First-principles data

DD-PBE0 on HSE06 geometries gives a missing gallium atom neighboring a substitutional silicon impurity at the gallium site in zinc blende GaP (charge -1, spin 1/2, about C1 symmetry, nucleus: Si with 4 P at 2.22 to 2.30 Å, part of the defect, 4.54 Å from the atom with the most spin) a Voronoi spin population of the atom of 0.000 electrons.
HSE06 hybrid DFT gives Al on Si's site next to Y on Hf's site in HfSiO4 (I41/amd) (charge -1, spin 1/2, about Cs symmetry, nucleus: Y with 8 O at 2.17 to 2.40 Å, part of the defect, 2.28 Å from the atom with the most spin) a Voronoi spin population of the atom of -0.004 electrons, a net s-electron spin within the atom's projector augmented-wave sphere of -0.001 electrons, a p-projected spin magnetization within the atom's PAW sphere of -0.004 electrons and a N_d↑ − N_d↓ in the atom's PAW sphere of -0.006 electrons.
r2SCAN on HSE06 geometries gives a phosphorus-on-indium antisite defect neighboring a phosphorus-on-indium antisite defect in zinc blende InP (F-43m) (charge +1, spin 1/2, about C1 symmetry, nucleus: P with 4 In at 2.56 to 2.59 Å, 4.21 Å from the atom with the most spin) (remark: this charge is never the stable one) a Voronoi spin population of the atom of 0.031 electrons.
DD-PBE0 on HSE06 geometries predicts that hydrogen at an interstitial site neighboring a substitutional titanium impurity at the hafnium site in ferroelectric orthorhombic HfO2 (charge +2, spin 1/2, about C1 symmetry, nucleus: Ti with 7 O at 1.89 to 2.43 Å and 1 H at 2.33 Å, part of the defect, 2.07 Å from the atom with the most spin) (remark: the electron may be partly the host's own) has a Voronoi spin population of the atom of -0.042 electrons.